Computed values

Within GGA-PBE, intermetallic CaAuIn (F-43m, cubic) (wavelength: 633, thickness: 10) is found to have a chroma C* of 13, a solar absorptance of a flat surface of 38 %, a T_vis (10 nm film) of 44 % and a width of the spectral range with hyperbolic behavior of 0.00 eV.
CsCl-type LuPd (Pm-3m) (wavelength: 633, thickness: 10) was studied in GGA-PBEsol, where its chroma C* equals 24, its solar absorptance of a flat surface equals 36 %, its daylight transmittance at a film thickness of 10 nm equals 57 %, its width of the spectral range with hyperbolic behavior equals 0.00 eV, its 633 nm reflectivity contrast between light polarizations equals 0 points and its average 400–700 nm optical absorption per particle volume for a small spherical nanoparticle in water equals 33.7 μm² per μm³.
A15 Nb₃Pt (wavelength: 633, thickness: 10) was studied in r²SCAN, where its chroma C* equals 3, its solar absorptance of a flat surface equals 32 %, its T_vis (10 nm film) equals 10 % and its width of the spectral range with hyperbolic behavior equals 0.00 eV.
intermetallic Ba₂Cd (I4/mmm, tetragonal) (wavelength: 633, thickness: 10) was studied in r²SCAN, where its chroma C* equals 5, its solar absorptance of a flat surface equals 43 %, its T_vis (10 nm film) equals 48 % and its width of the spectral range with hyperbolic behavior equals 0.00 eV.
Within GGA-PBEsol, Zr₃CTe (Cmcm, orthorhombic) (wavelength: 633, thickness: 10) is found to have a chroma C* of 8, a solar absorptance of a flat surface of 45 %, a daylight transmittance at a film thickness of 10 nm of 30 %, a width of the spectral range with hyperbolic behavior of 0.00 eV and a 633 nm reflectivity contrast between light polarizations of 5 points.
Within GGA-PBEsol, Ti2Ga2C (P63/mmc) (wavelength: 532, thickness: 10) is found to have a chroma C* of 3, a solar absorptance of a flat surface of 42 %, a daylight transmittance at a film thickness of 10 nm of 18 %, a width of the spectral range with hyperbolic behavior of 0.00 eV and a 532 nm reflectivity contrast between light polarizations of 4 points.
intermetallic Ba₃VPt₄ (I-43m, cubic) (wavelength: 633, thickness: 10) was studied in r²SCAN, where its chroma C* equals 2, its solar absorptance of a flat surface equals 60 %, its daylight transmittance at a film thickness of 10 nm equals 25 %, its width of the spectral range with hyperbolic behavior equals 0.00 eV and its 633 nm reflectivity contrast between light polarizations equals 1 points.
CaMgSn2 (P4/mmm) (wavelength: 633, thickness: 10) was studied in GGA-PBEsol, where its chroma C* equals 4, its solar absorptance of a flat surface equals 26 %, its daylight transmittance at a film thickness of 10 nm equals 31 %, its width of the spectral range with hyperbolic behavior equals 0.00 eV and its 633 nm reflectivity contrast between light polarizations equals 22 points.
intermetallic Ti₅Tc₂Zn (P4/mmm, tetragonal) (wavelength: 633, thickness: 10) was studied in r²SCAN, where its chroma C* equals 3, its solar absorptance of a flat surface equals 44 %, its T_vis (10 nm film) equals 18 % and its width of the spectral range with hyperbolic behavior equals 0.00 eV.
Within GGA-PBEsol, Th2MgTe (Fm-3m) (wavelength: 633, thickness: 10) is found to have a chroma C* of 5, a solar absorptance of a flat surface of 28 %, a daylight transmittance at a film thickness of 10 nm of 23 %, a width of the spectral range with hyperbolic behavior of 0.00 eV and a 633 nm reflectivity contrast between light polarizations of 0 points.
Within GGA-PBEsol, Lu2Rh3Pt (R-3m) (wavelength: 633, thickness: 10) is found to have a chroma C* of 2, a solar absorptance of a flat surface of 35 %, a daylight transmittance at a film thickness of 10 nm of 16 %, a width of the spectral range with hyperbolic behavior of 0.00 eV, a 633 nm reflectivity contrast between light polarizations of 2 points and an average 400–700 nm optical absorption per particle volume for a small spherical nanoparticle in water of 12.0 μm² per μm³.
intermetallic Zr₄PdZn (Cmmm, orthorhombic) (wavelength: 633, thickness: 10) was studied in GGA-PBE, where its chroma C* equals 5, its solar absorptance of a flat surface equals 38 %, its daylight transmittance at a film thickness of 10 nm equals 17 %, its width of the spectral range with hyperbolic behavior equals 0.00 eV, its 633 nm reflectivity contrast between light polarizations equals 5 points and its average 400–700 nm optical absorption per particle volume for a small spherical nanoparticle in water equals 14.7 μm² per μm³.